Simulation summary

According to r2SCAN-L, Nb₂SiC (space group P6₃/mmc) has a volume of 14.0 Å³ per atom.
According to GW (G₀W₀@HSE06), KIrS₂ (space group R3̄m) has a theoretical band gap of 2.45 eV.
At the DD-RSH-CAM level, C₁₄H₁₆Cl₂N₂O₆ (space group P1̄) (at 0.5 GPa) shows a theoretical smallest direct gap of 4.234 eV.
According to PET-OMAD-S (machine-learned potential), La5ZnPb3 (space group P63/mcm) (+1.6% biaxial strain in the (0001) plane) has a volume of 31.3 Å³ per atom.
According to PBEsol+SOC, 2H-VS2 (space group P63/mmc) has a density of states within about 0.2 eV of the Fermi level of 0.536 states/eV per atom, a largest spin moment on one atom of 0.723 μB and a largest orbital moment on one atom, in size of 0.005 μB.
At the optPBE-vdW level, MgNi2O3 (space group Immm) (remark: not the ground state) shows a theoretical band gap of 0.00 eV.
At the PBE0 level, Y₂SnTe₄ (space group P1̄) (P-1 order) (remark: doubtful: it includes the strain energy of another functional's geometry) shows an energy relative to the C2/m order of 4.026 meV/atom.
According to BEEF-vdW, Ag₃Mn₃VS₈ (space group R3̄m) (+1.5% biaxial strain in the (0001) plane, other dimensions held) has a density of states within about 0.4 eV of the Fermi level of 0.478 states/eV per atom, a spin polarisation near the Fermi level of 44.82 % and a largest spin moment on one atom of 3.551 μB.
At the PBEsol level, U₂Pt₂Sn (space group P4/mbm) shows an energy of formation of -0.45 eV per atom.
According to r2SCAN+rVV10, HfSnPt₂S₈ (space group P2/m) has an energy of formation of -0.83 eV per atom.
At the HSE06 level, MgCd₂Y₃Au₂Ag (space group Amm2) (Amm2 order with 33% unlike pairs) shows a density of states within about 0.4 eV of the Fermi level of 0.564 states/eV per atom.
At the PBEsol level, Hf2ZrCrN4 (space group Pmmm) (remark: without LO-TO splitting) shows a top optical phonon of 610 cm⁻¹.
At the EAM (force field) level, Co2NiPd (space group P21/m) shows a bulk modulus of 165 GPa.
At the PBEsol+SOC level, FePt₂Zn (space group P4/mmm) (+2.4% biaxial strain in the (001) plane, other dimensions held) shows a net moment of 0.87 μB per atom.
At the HSE06 level, Sr3RuO6 (space group C2/m) (-1.5% uniaxial strain along [100]) shows a largest spin moment on one atom of 1.446 μB.
At the r2SCAN+rVV10 level, HfSiC2 (space group Pmm2) shows an energy of formation of 0.40 eV per atom.